| compound | symmetry | case | functional | remark | result |
|---|---|---|---|---|---|
| bare Ge(100) in the p(2×2) buckled-dimer reconstruction | - | Hf atom (in C6H18HfN3; bonded to 3 N, and to 2 Ge of the surface) of the adsorbed product of the step Hf(NMe2)4 → Hf(NMe2)3* + NMe2*, adsorbate coverage of 0.78 per nm² | r²SCAN on r²SCAN+rVV10 geometries | the product may have lower forms | net Bader charge of the hafnium atom in the ground state 2.13 e |
| gaseous MoO(NH2)2 | - | name: diamidooxomolybdenum | r²SCAN-D4//ωB97X-D3(BJ) | not checked against measurements; a ground state's spin is unsure | IP_vert 6.71 eV; adiabatic ionization energy 6.71 eV; vertical electron affinity (VEA) 0.03 eV; EA (adiabatic) 0.87 eV |
| non-crystalline InGaZnO4 | - | O atom (bonded to 1 In, 1 Ga and 1 Zn at 1.87 to 2.10 Å), non-defective cell, melt-quench realization 4 | r2SCAN | such values missed their lab check; a learned potential made the glass | ¹⁷O QCC (C_Q) 4.38 MHz; quadrupole asymmetry parameter η 0.25 |
| bare AlN(10-10) | - | gain peak (mostly the antisymmetric deformation of CH3 bonded to N; the higher in wavenumber of 2 such) in the infrared difference spectrum (after less before, reacting groups only, field normal to the surface, 20 cm-1 line width) of the step SiMe3(NMe2) → SiMe3* + NMe2*, in-plane cell area of 0.9 nm² | r²SCAN+rVV10 | the product may have lower forms | harmonic vibrational wavenumber ν̃ 1497 cm-1 |
| OH-covered Cu2O(100) (5.6 bridging OH per nm²), a model for native Cu oxide | - | reaction C4H9S* + H2O → BuSH + OH* at a full inhibitor layer of butanethiol (bound by BuSH + OH* → C4H9S* + H2O; 5.6 per nm²), surface cell area 1.43 nm², p = 10 Pa | transition-state theory on HSE06-D3(BJ)//r²SCAN+rVV10 | r2SCAN+rVV10 missed its lab check on layers' densities and losses | log10 of the net turnover frequency in s⁻¹ at 150 °C, neglecting competing reactions -23.8; log10 of the net turnover frequency in s⁻¹ at 250 °C, neglecting competing reactions -19.1; log10 of the net turnover frequency in s⁻¹ at 350 °C, neglecting competing reactions -15.8; log10 of the net turnover frequency in s⁻¹ at 450 °C, neglecting competing reactions -13.4 |
| ZrO2 | P42/nmc | Si on Zr's site | HSE06 | this charge state isn't settled | Si–O nearest-neighbour bond length for charge +4 1.66 angstrom; Si dopant offset from the lattice site at q = +4 0.86 angstrom; Si–O nearest-neighbour bond length for charge +3 1.66 angstrom; Si dopant offset from the lattice site at q = +3 0.79 angstrom; Si–O nearest-neighbour bond length for charge 0 1.68 angstrom; Si dopant offset from the lattice site at q = 0 0.00 angstrom |
| fluorinated monoclinic HfO2(001), with 7.6 bridging F per nm² | - | surface F atom (bonded to 2 Hf; level with the surface's top heavy atom; one of 4 alike) | r²SCAN on r²SCAN+rVV10 geometries | one of several forms of this termination; the surface is metastable, as it has a lower form | net Bader charge of the fluorine atom in the ground state -0.74 e; Bader charge of F with the core hole (hole charge included) 0.00 e |
| gas-phase abstraction Ni(dmap)2 + OH → Ni(CH3N(CH3)CH2CH(CH2)O)(dmap) + H2O | - | dmap: 1-dimethylamino-2-propoxide | ωB97M-V//ωB97X-D3(BJ) | this method missed its lab check on transition metals' reaction enthalpies | ΔH_rxn at 298 K -61.6 kJ mol⁻¹; ΔrG(100 °C, 1 bar) -70.5 kJ mol⁻¹; ΔrG(200 °C, 1 bar) -73.0 kJ mol⁻¹; ΔrG(300 °C, 1 bar) -75.6 kJ mol⁻¹; ΔrG(400 °C, 1 bar) -78.3 kJ mol⁻¹ |
| a Ge dangling bond (backed by three Ge) near the interface of GeO2 on Ge(001) (model 2) | - | 2.3 Å into the Ge from interface 1, total charge 0, reaction: Ge• + H2 → Ge-H + H | r2SCAN | one path at one site in one model; the released atom ends up bonded, not free; only H's modes are counted; not checked against measurements | ΔZPE of the forward barrier for H -0.110 eV; ZPE(TS) − ZPE(initial state), D isotope -0.078 eV; ΔE_ZPE,rev (H) -0.138 eV; ΔZPE of the reverse barrier with deuterium -0.097 eV; zero-point energy correction to the reaction energy, with hydrogen 0.027 eV; zero-point energy correction to the reaction energy, with deuterium 0.019 eV |
| Si at the Σ5 (210)[001] symmetric tilt grain boundary in fcc Cu | - | one solute atom per 0.86 nm² | r2SCAN | not checked against measurements | surface segregation energy from a substitutional site in bulk Cu, solute left at its as-cleaved site (negative if bound) -0.40 eV |
| amorphous In-Ga-Zn oxide (In:Ga:Zn = 5:1:3) | - | hydroxyl's O at interstitial H (charge -1; with two electrons trapped on metals) | r2SCAN | such values missed their lab check; a learned potential made the glass; most sites may ionize in a larger cell; some sites aren't minima in HSE06; most sites include a lasting rearrangement of the glass; most sites are probably less stable than at charge +1 | mean absolute nuclear quadrupole coupling constant C_Q of oxygen-17 across 16 sites 4.58 MHz; min abs(C_Q) of ¹⁷O over 16 sites 1.80 MHz; unsigned ¹⁷O QCC (C_Q), max. over 16 sites 6.47 MHz; SD (1σ) of abs(C_Q) for ¹⁷O over 16 sites 1.10 MHz; mean magnitude of the ¹⁷O quadrupolar coupling constant C_Q over the 6 sites coordinated by 2 In and 1 Zn 4.42 MHz; size of the quadrupole coupling C_Q of ¹⁷O (mean over the 3 sites where it's bonded to 3 In) 4.74 MHz |
| short-circuited Pt(001)/BaTiO3(001)/Pt(001) capacitor with a tetragonal P4mm film | - | 17 cation planes thick, ending in BaO, fcc Pt strained to fit the film, abrupt single-domain model | r²SCAN+rVV10 | not checked against measurements | polarization perpendicular to the film for the geometry of its central layers, taken at zero electric field 38.3 μC cm⁻²; electric displacement field at the center of the film 39.0 μC cm⁻²; εzz at the film center (relative to bulk at the same in-plane lattice) 0.4 %; mean out-of-plane polar cation–anion off-centring in the bulk material 0.14 angstrom |